Computed values

## bare, unpassivated amorphous InGaZnO4, N atom (bonded to 2 C and Ta, and to Zn of the surface) of intact adsorbed Ta(NMe2)5, adsorption density 0.86 nm⁻²
r²SCAN ΔSCF on r²SCAN+rVV10 geometries results
remark: its lab check passed, but had no case like this; one small patch, and a learned potential made the glass; partly dissociated, with a bond stretched by over 18%; at best metastable, as a reacted form is lower; a bond of the surface opens
N 1s BE (vs. E_vac of the adsorbate-free surface, one-point calibration to experiment): 403.69 eV

## SiO2 on the {0001} faces of 4H-SiC (structural model 4), mean line of the regular C atoms inside the 4H-SiC in a stack
HSE06 ΔSCF results
remark: one small model of the interface
C 1s core-electron binding energy (CEBE) from the 4H-SiC VBM, with one-line calibration to experiment: 281.50 eV

## isolated Ta atom on substrate-free 1T-ZrS2 single layer with a cross-layer S vacancy pair on nearest-neighbour top and bottom sites, at the highest point of the minimum-energy path through the sheet
r²SCAN+rVV10 results
energy cost of deforming the sheet: 1.85 eV

## interstitial H in amorphous In-Ga oxide (In:Ga = 1:5), Fermi level at the conduction band minimum, against ½H2
r2SCAN results
remark: a learned potential made the glass; the activation energy is too high, to judge by measurements
standard deviation over samples of the lowest formation energy plus long-range migration barrier, charge +1: 0.10 eV

## reaction Al(Me-amd)* → Al* + Me-amd* on Al/Sc-terminated Al3Sc(111), Me-amd: N,N'-dimethylacetamidinate
r²SCAN+rVV10//rev-vdW-DF2 results
remark: the same calculation in rev-vdW-DF2 missed its lab check
forward activation barrier from the adsorbed reactant: 0.72 eV

## bare W(110) surface, reaction Mo(NtBu)2(NMe2)2 → Mo(NtBu)2(NMe2)* + NMe2* (Mo(NtBu)2(NMe2)2 = bis(tert-butylimido)bis(dimethylamido)molybdenum) at a full inhibitor layer of aniline (bound by aniline → C6H6N* + ½ H2; 2.0 per nm²), 1.48 nm² surface unit cell, gas-phase pressure of 10 Pa
transition-state theory on r²SCAN+rVV10 results
remark: not checked against measurements; an unconfirmed saddle; the product can fall back, so it assumes a further step that takes 1 s; with estimated vibrations
lg(r_net / s⁻¹) per site, competing pathways excluded, T = 150 °C: -14.2
lg(r_net / s⁻¹) per site, competing pathways excluded, T = 250 °C: -15.3
lg(r_net / s⁻¹) per site, competing pathways excluded, T = 350 °C: -16.0

## gas-phase reaction LaCp3(NH2Me) → LaCp3 + MeNH2
a collision-limit estimate on ωB97M(2)//PBE0-D3(BJ) results
remark: not checked against measurements
upper bound on log10(k∞/s⁻¹) at 200 °C: 8.2
upper bound on log10(k∞/s⁻¹) at 300 °C: 9.9
upper bound on log10(k∞/s⁻¹) at 400 °C: 11.0

## wurtzite gallium(III) nitride in P6_3mc, Ga vacancy next to interstitial H (V_Ga–H_i), charge 0, spin 1, about Cs symmetry, nucleus: N with 3 Ga at 1.93 to 1.94 Å, with the most spin, mean of 2 alike
HSE06 results
integrated p spin density inside the atomic PAW sphere: 0.530 electrons